Simulation summary

| crystal | space group | case | theory | result |
|---|---|---|---|---|
| intermetallic ZrTaCo4 | F-43m | - | HSE06 | calculated bandgap energy 0.00 eV |
| intermetallic Nb6Ru7 | R-3m | (10-11) surface plane, 13.1 Å slab | HSE06 | electronic density of states near the Fermi level (within about 0.2 eV) 0.669 states/eV per atom |